First-principles data

| Crystal | Symmetry | Case | Method | Remark | Result | observed |
|---|---|---|---|---|---|---|
| MgAl2O4 | R3m | -1.2% uniaxial strain along [11-20] | HSE06 | - | lattice constant c 56.07 Å; density 3.610 g/cm³; mean distance to the nearest neighbour 1.893 Å; shortest distance from Al to its first shell of neighbours 1.804 Å; longest distance from Al to its first shell of neighbours 2.049 Å; mean transverse strain 0.312 % | unstrained MgAl2O4 (spinel, Fd-3m): density 3.55 g/cm³ |
| μ-Nb₇Ni₆ | - | uniaxial strain ∥ [1-100]: +1% | r2SCAN | - | lattice constant c 26.72 Å; density 8.922 g/cm³; mean distance to the nearest neighbour 2.551 Å; shortest distance from Nb to its first shell of neighbours 2.542 Å; longest distance from Nb to its first shell of neighbours 3.168 Å; mean transverse strain -0.287 % | - |
| trigonal Re3 S5 Ta1 Te3 | P3m1 | - | r²SCAN+D3(BJ) | doubtful | lattice constant c 25.85 Å | - |
| MgTe | P42/mnm | -1% uniaxial strain along [100] | HSE06 | - | lattice constant c 4.628 Å; density 3.594 g/cm³; mean distance to the nearest neighbour 2.779 Å; shortest distance from Mg to its first shell of neighbours 2.779 Å; longest distance from Mg to its first shell of neighbours 2.815 Å; mean transverse strain 0.403 % | unstrained MgTe (wurtzite, P63mc): density 3.85 g/cm³ |
| rhombohedral Ba2 La1 O6 Ta1 | R-3 | (11-20) in-plane biaxial strain of -0.5% | HSE06 | - | lattice constant c 14.72 Å; density 7.165 g/cm³; mean distance to the nearest neighbour 2.175 Å | - |
| tetragonal Mo2 Nb1 O6 | P4₂/mnm | (100) in-plane biaxial strain of +1.5% | r2SCAN | - | lattice constant c 8.667 Å; density 6.096 g/cm³; mean distance to the nearest neighbour 1.982 Å; shortest distance from O to its first shell of neighbours 1.940 Å; longest distance from O to its first shell of neighbours 2.132 Å; strain normal to the (100) plane -1.871 % | - |
| orthorhombic B4 Fe2 Ti1 | Immm | - | PBEsol | doubtful | lattice constant c 12.53 Å | - |
| Na2LiSbTe4 | I-4 | - | PBEsol | doubtful | lattice constant c 8.276 Å | - |